Computed values

We ran r²SCAN on the N_O–N_O center in cubic Sc2O3 and found that its (+2/+3) defect level above the top of the valence band is 0.98 eV, its (+1/+2) defect level above the top of the valence band is 1.99 eV and its (−2/+1) defect level above the top of the valence band is 2.35 eV.
We ran r²SCAN with HSE06 band edges on a H_i center in zircon-type HoAsO4 (remark: 4f levels left out) and found that its (−1/+1) defect level above the top of the valence band is 4.11 eV and its (−1/+1) defect level below the bottom of the conduction band is 1.96 eV.
When a Va_N center in ordered Ga0.25Al0.75N (space group No. 215) is calculated with HSE06, the (+2/+3) defect level above the top of the valence band is 0.59 eV, the (+2/+3) defect level below the bottom of the conduction band is 4.04 eV, the (+1/+2) defect level above the top of the valence band is 0.80 eV, the (+1/+2) defect level below the bottom of the conduction band is 3.83 eV, the (0/+1) defect level above the top of the valence band is 3.93 eV and the (0/+1) defect level below the bottom of the conduction band is 0.70 eV.
When Li on Cd's site in CdSiAsP (space group I212121) is calculated with DD-RSH-CAM (remark: further charges may be stable), the (−1/+1) defect level above the top of the valence band is 0.07 eV and the (−1/+1) defect level below the bottom of the conduction band is 1.78 eV.
We ran DD-RSH-CAM on a Va_O center in PtO2N2 (space group No. 166) and found that its (−1/0) defect level above the top of the valence band is 2.57 eV, its (−1/0) defect level below the bottom of the conduction band is 2.19 eV, its (−2/−1) defect level above the top of the valence band is 4.01 eV and its (−2/−1) defect level below the bottom of the conduction band is 0.74 eV.
We ran r²SCAN+rVV10 with HSE06 band edges on a Va_Al center in Sr2YAlTe5 (space group No. 36) and found that its (+1/+2) defect level above the top of the valence band is 0.12 eV, its (+1/+2) defect level below the bottom of the conduction band is 1.64 eV, its (−1/+1) defect level above the top of the valence band is 0.52 eV, its (−1/+1) defect level below the bottom of the conduction band is 1.24 eV, its (−2/−1) defect level above the top of the valence band is 1.13 eV and its (−2/−1) defect level below the bottom of the conduction band is 0.64 eV.
When the Nb_Zr–Si_Zr center in monoclinic ZrO2 is calculated with PBE0 (remark: some electrons of Nb_Zr–Si_Zr(-2) may be the host's own), the (−2/−1) defect level above the top of the valence band is 5.17 eV and the (−3/−2) defect level above the top of the valence band is 5.42 eV.
We ran r²SCAN+rVV10 with HSE06 band edges on an As_S center in HfS3 (space group No. 63) (Wyckoff position 8g (0.2, 0.91, 0.25)) and found that its (+2/+3) defect level above the top of the valence band is 0.06 eV, its (+2/+3) defect level below the bottom of the conduction band is 1.73 eV, its (+1/+2) defect level above the top of the valence band is 0.34 eV, its (+1/+2) defect level below the bottom of the conduction band is 1.45 eV, its (0/+1) defect level above the top of the valence band is 0.80 eV and its (0/+1) defect level below the bottom of the conduction band is 0.99 eV.